Calculated properties

With DFT (PBEsol), we obtain for the rock-salt SnTe(11-20) surface (4.4 Å film) a calculated E_g (direct) of 0.756 eV. As measured, bulk SnTe (Fm-3m) has a band gap of 0.3 eV (0 K). With DFT-LDA, we obtain for the point defect As(S) (site 2 of 2) in a sheet of ordered MoSSe0.5Te0.5 (12.5% As) (remark: doubtful) a valence band maximum below the vacuum level of 5.1 eV. With BLYP, we obtain for orthorhombic PbZn3SSe3 (#25) (remark: doubtful) a harmonic average of the effective mass of holes over crystal directions of 0.718 m₀. With PET-OMAD-S (machine-learned potential), we obtain for the neutral point defect Vac(Pd) (13-fold site) in tetragonal MgPd5Zn2 (#139) (32-atom cell, from the pure elements) a ΔE_f of 1.5 eV. With DD-r2SCANH, we obtain for a neutral Al-on-As antisite (site 2 of 2) in Al4PAs3 (I-42m) (64-atom cell) (remark: doubtful) a calculated widest DOS gap near the Fermi level E_F of 0.623 eV and a calculated E_LUMO − E_HOMO of 0.623 eV. With HSE06 hybrid DFT, we obtain for the (0001) surface of MgIn2As2 (P63/mmc) (8.6 Å film) a workfunction of 4.0 eV. With HSE06 hybrid DFT, we obtain for the orthorhombic ordered Cd0.4Hg0.6Te(100) surface (#44) (4.6 Å film) a calculated electronic band gap of 2.2 eV. With HISS, we obtain for the orthorhombic Hf2Zn3(001) surface (#63) (6.3 Å film) (remark: doubtful: it includes the strain energy of another functional's geometry) a surface energy σ of 1.8 J/m2.